Calculated properties

DFT (r2SCAN) gives a Zn atom (bonded to 3 O at 1.86 to 1.92 Å) in amorphous indium gallium zinc oxide with an atomic ratio of In:Ga:Zn = 2:1:1 (quenched sample no. 7, free of defects) (remark: such values missed their lab check; a learned potential made the glass) a C_Q(⁶⁷Zn) of 51.5 MHz and an asymmetry parameter η of the electric field gradient tensor of 0.43.
r2SCAN+rVV10 gives the reaction Si-O + H2O → Si-OH + H-O of one molecule with one Si-O bond in non-crystalline silicon oxycarbide containing 9 atom % C but no H (simulation cell Si42C10O64) (transition state for attack on a representative 1.63 Å Si–O bond, attacked Si coordinated by 4 O, leaving O by 2 Si at 134° to that bond) (remark: the glass is a bond-switching model; the attacked bond doesn't fully break) an imaginary-mode wavenumber with the rest of the host held rigid of 780 cm^-1, an internuclear distance r between the attacked silicon and the leaving oxygen of 1.89 Å, a separation between the Si under attack and the incoming molecule's O of 1.82 Å, a distance of the transferred hydrogen atom from the molecule's oxygen atom of 1.26 Å and a separation between the departing oxygen and the hydrogen being transferred of 1.16 Å.
r2SCAN+rVV10 gives a top Ga atom (originally bonded to 6 F) carrying 1 hfac (the surface has 1 F fewer) on GaF3(01-12) at its sixfold site (2.01 nm² cell) a Bader charge of the Ga atom of 2.24 e, a net Bader charge of all ligands of -0.65 e, an outward displacement of the Ga atom of -0.12 Å, a minimum Ga-surface bond length of 1.87 Å and a no. of Ga-surface bonds left of 5.
HSE06 on r2SCAN+rVV10 geometries gives the 180° domain wall on (100) in polar orthorhombic (Pca21) ZrO2 (with the tetragonal pattern kept and the polar layers shifted by half a cell, at +1% biaxial strain across the polar axis) (remark: not checked against measurements) a wall energy of 216.2 mJ/m².
RPBE//rev-vdW-DF2 predicts that *CH2CHCCH2 + *O → *CH2CHCCH + *OH on Mo(110) (remark: not checked against measurements) has a Δ_rE for separately adsorbed species of 0.42 eV.
ωB97X-D3(BJ) gives gaseous SnH3Me⁺ (doublet, cation of: trihydrido(methyl)tin) a zero-point energy of 1.460 eV, a lowest harmonic wavenumber ν̃_min of 98 cm^-1 and a harmonic wavenumber of the highest-frequency mode of 3257 cm^-1.
r2SCAN+rVV10 predicts that the band of the symmetric N-H stretch of hydrogen-bonded NH2 bonded to Si (one mode per cell) at the reacting site after the step N-H* + Hf(MeCp)2Me(OMe) → N-Hf(MeCp)2(OMe)* + CH4 on β-phase Si3N4 (0001) surface with areal densities of 6.0 NH2/nm² and 6.0 NH/nm² (in-plane cell area of 1.5 nm²) (remark: such values missed their lab check in r2SCAN+rVV10; the product may have lower forms) has a ν̃_harm of 3492 cm^-1 and a harmonic frequency with H replaced by D of 2525 cm^-1.
DFT (LDA) gives monoclinic (P21/c) HfO2 with Al on 6.25% of the cation sites and compensating vacancies on 1.56% of the O sites (clamped to the polar phase's (111) plane at -1% biaxial strain, in its own lowest orientation, one quasi-random Hf30Al2O63 cell) (remark: not checked against measurements; the monoclinic phase is strongly distorted) a mean strain-clamped static permittivity, electronic plus ionic of 22.0, an out-of-plane static dielectric constant at constant strain, long axis about 55° and twofold axis about 55° off the film normal, the normal lying in its acute angle of 20.7, a tr(ε_∞)/3 of 4.89, a smallest principal component of the clamped static dielectric tensor of 15.6, an intermediate principal value of the clamped static dielectric tensor of 21.8 and a greatest principal value of the static relative permittivity tensor at zero strain change of 28.5.
HSE06 on r2SCAN geometries gives an In atom (bonded to 5 O; to 4 O without the defect; 3.14 Å from the defect) at interstitial H (charge -1; as a hydroxyl; nearest metals In at 2.5 Å, Ga at 2.5 Å, Ga at 2.6 Å, Zn at 2.6 Å and In at 3.1 Å) in amorphous InGaZnO4 of low density (5.53 g/cm³) (remark: such values missed their lab check, which had only other elements; a learned potential made the glass; metals trap two of the electrons, and in HSE06 such forms are almost never as stable as charge +1; includes a lasting rearrangement of the glass) a ¹¹⁵In NQCC (C_Q) of -198 MHz.
a collision-limit estimate on r2SCAN-D4//PBE0-D3(BJ) gives the gas-phase reaction MnCp(CO)2(thf) → MnCp(CO)2 + THF (thf: tetrahydrofuran) (remark: not checked against measurements; a ground state's spin is unsure) an upper-bound log10 k(p→∞) at 200 °C, with k in s⁻¹ of 10.0, an upper-bound log10 k(p→∞) at 300 °C, with k in s⁻¹ of 11.8 and an upper-bound log10 k(p→∞) at 400 °C, with k in s⁻¹ of 13.0.
HSE06 (relaxed in HSE06) gives a substitutional chlorine impurity (Cl_O) in amorphous In-Ga-Zn-O of composition In:Ga:Zn = 2:3:1 (on a fourfold O site with Ga (1.87, 2.04 Å) and In (2.26, 2.41 Å) neighbors in the pristine host, Fermi energy at the conduction band edge, with respect to ½Cl2 and ½O2) (remark: a learned potential made the glass; not checked against measurements; one site in one model; may include the glass's own relaxation) a formation energy in charge state +1 of 2.11 eV and a formation energy in charge state -1 of 3.64 eV.
rev-vdW-DF2//r2SCAN+rVV10 gives the reaction In* + 3 HCl(g) + 2 NH3(g) → In vacancy holding 3 H + InCl3(NH3)2(g) at a top In atom (originally bonded to 5 O) on bare bixbyite In2O3(111) (1.78 nm² cell) (remark: not checked against measurements) an overall reaction energy per atom removed of -3.31 eV.
r2SCAN+rVV10 gives the etch step *CoBr + *Br → CoBr2(g) (the Co is an adatom, and takes Br from the terrace) on Co(0001) with 1.2 Br per nm² on its terrace (0.84 nm² cell) (remark: not checked against measurements; the open-shell product is less sure) a reaction energy with the separated products as the final state of 3.49 eV and a desorption energy (E_des) of the gas-phase product of 3.47 eV.
transition-state theory on HSE06-D3(BJ)//r2SCAN+rVV10 gives the reaction [C4H10N]* + Hf(NMe2)4 → NMe2* + [C4H10N]Hf(NMe2)3 (Hf(NMe2)4 = tetrakis(dimethylamido)hafnium) at a full inhibitor layer of butylamine (bound by BuNH2 + OH* → C4H10N* + H2O; 4.2 per nm²), less one molecule per cell, on OH-terminated amorphous HfO2 (6.7 OH nm⁻²) (A = 1.19 nm², P = 10 Pa) (remark: not checked against measurements; from a constrained structure, not a true saddle; one patch of a glass that a learned potential made; the constraint may raise the top; the products lie above the transition state; with estimated vibrations) a log10 of the forward rate constant from the adsorbed state (s⁻¹) at 250 °C of -3.2.
harmonic transition-state theory on r2SCAN+rVV10//rev-vdW-DF2 predicts that CH3CH2C(O)CHCCC* → CH3CHC(O)CHCCC* + H* on Ir(211) (remark: the same calculation in rev-vdW-DF2 missed its lab check on barriers) has a log₁₀ of the forward rate constant k_f (s⁻¹) at 200 °C of 8.1, a log₁₀ of the forward rate constant k_f (s⁻¹) at 300 °C of 8.8, a log₁₀ of the forward rate constant k_f (s⁻¹) at 400 °C of 9.3 and a 300 °C reverse rate constant per site at unit coverages, log10(k/s⁻¹) of 2.3.
DFT-PBEsol gives CrB4 (Pnnm) (r2SCAN structure, axes c < a < b) a ballistic conductance per unit area across the (001) plane of 0.108 ×10¹⁵ S/m², a ballistic conductance per unit area across the (100) plane of 0.235 ×10¹⁵ S/m², a ballistic conductance per unit area across the (010) plane of 0.185 ×10¹⁵ S/m², a ballistic conductance per unit area across the (110) plane of 0.214 ×10¹⁵ S/m², a ballistic conductance per unit area across the (101) plane of 0.154 ×10¹⁵ S/m² and a ballistic conductance per unit area across the (011) plane of 0.132 ×10¹⁵ S/m².
ωB97X-D3(BJ) gives the bimolecular gas-phase exchange MoOF4 + Al(CH3)3 → MoO(CH3)F3 + Al(CH3)2F an entropy change at 298 K and 1 bar from the separated reactants to the singlet activated complex of step 2 of 2 of -177.7 J/(mol K) and a ZPE contribution to ΔH‡ referenced to infinitely separated reactants (singlet channel, step 2 of 2) of 7.7 kJ/mol.
optB88-vdW//rev-vdW-DF2 gives Ru(Me-amd) adsorbed on Al-terminated RuAl(100) (Me-amd: N,N'-dimethylacetamidinate) (remark: the same calculation in rev-vdW-DF2 missed its lab check) a formation energy relative to Ru(s), CH4(g), NH3(g) and H2(g) of 4.17 eV.
optB88-vdW//rev-vdW-DF2 predicts that CH2CHCHCH adsorbed on the Ru (10-11) facet (remark: the same calculation in rev-vdW-DF2 missed its lab check) has an E_form using CH4 gas and H2 gas as references of 2.51 eV.
r2SCAN+rVV10//rev-vdW-DF2 gives CH3CH adsorbed on the Si-terminated TiSi(210) surface (b < c < a) (remark: the same calculation in rev-vdW-DF2 missed its lab check) an E_form using CH4 gas and H2 gas as references of 1.18 eV.
optB88-vdW//r2SCAN+rVV10 gives the reaction Mo(cht)(CO)3 → Mo(cht)(CO)2* + CO (Mo(cht)(CO)3 = tricarbonyl(cycloheptatriene)molybdenum) at a full inhibitor layer of (dimethylamino)trimethylsilane (bound by SiMe3(NMe2) + H* → SiC3H9* + C2H7N; 2.8 per nm²) on OH-terminated amorphous SiO2 (4.1 OH nm⁻²) (A = 1.45 nm² per cell) (remark: not checked against measurements; a spectator ligand has slipped on or left its metal; one patch of a glass that a learned potential made; the slab has a lower form) a ΔE, separated reactants → adsorbed products of 1.94 eV.
PBEsol (partly with r2SCAN force constants) + T-matrix and Boltzmann transport predicts that Zr on C's site in 3C-SiC (F-43m) (neutral, Zr relaxed off the site, like an interstitial beside a vacancy) (remark: the same calculation in r2SCAN missed its lab check; may not be converged in the phonon mesh; rough, as it's largely extrapolated to long waves; from a small supercell, whose images affect the defect strongly) has a phonon thermal conductivity at 300 K and a defect density of 1 × 10²¹ cm⁻³ of 41.3 W/(m·K).
HISS gives N on O's site in amorphous In-Ga-Zn oxide (In:Ga:Zn = 1:1:2) (at an O site originally bonded to Ga at 1.90 Å, Zn at 2.08 Å, In at 2.09 Å, Zn at 2.25 Å) (remark: a learned potential made the glass; not checked against measurements, and a related check on crystals missed; a single hole may be bound too weakly; one site in one model) an effective U of the defect of -0.12 eV.
r2SCAN ΔSCF on r2SCAN+rVV10 geometries predicts that a surface Al atom (bonded to 3 O, and to Cl of the adsorbate; 0.5 Å above the adsorbate-free surface's top heavy atom) beside reacted SiCl4 (split into Cl3Si (on Al and O) and Cl (on Al)) on clean (0001)-oriented α-Al2O3 surface (coverage 0.73 × 10¹⁴ cm⁻²) (remark: its lab check passed, but had no case like this; other products may be lower) has an Al 2p3/2 CLS relative to the substrate component of -0.85 eV, an Al 2p3/2 initial-state shift vs. the substrate line of -1.15 eV and a ΔBE_final(Al 2p3/2) vs. substrate peak of 0.30 eV.